## Fe7Ni5 in Cmmm
DFT (r2SCAN) results
bulk modulus B0: 187 GPa

## orthorhombic Co5GaMn6 in Cmmm
DFT (r2SCAN) results
bulk modulus B0: 152 GPa

## trigonal CdLiNaO2 in P3m1
DFT (r2SCAN) results
bulk modulus B0: 71 GPa

## monoclinic Co4Ga11Mn9 in C2/m
DFT (r2SCAN) results
bulk modulus B0: 102 GPa

## beta-O5PV2 in I41/amd
DFT (r2SCAN) results
bulk modulus B0: 179 GPa

## BaCdSbF in P4/nmm
r2SCAN+rVV10 results
bulk modulus B0: 46 GPa

## monoclinic zirconium triselenide in P21/m
r2SCAN+rVV10 results
bulk modulus B0: 38 GPa

## rhombohedral GaLaSe2 in R-3m
r2SCAN+rVV10 results
bulk modulus B0: 40 GPa

## B11 TiAu in P4/nmm
DFT (r2SCAN) results
bulk modulus B0: 156 GPa

## orthorhombic LuNTi2 in Cmmm
DFT (r2SCAN) results
bulk modulus B0: 119 GPa

## orthorhombic B4PuRh in Pbam
DFT (r2SCAN) results
bulk modulus B0: 220 GPa

## hexagonal CSTi3 in P63mc
DFT (r2SCAN) results
bulk modulus B0: 156 GPa

## hexagonal Fe3GeZr2 in P63/mmc
DFT (r2SCAN) results
bulk modulus B0: 135 GPa

## rhombohedral CdGaSSb in R3m
r2SCAN+rVV10 results
bulk modulus B0: 58 GPa

## rhombohedral Ga4Ni3Sr3 in R3m
DFT (r2SCAN) results
bulk modulus B0: 65 GPa

## hexagonal GaHfPt in P-62c
DFT (r2SCAN) results
bulk modulus B0: 179 GPa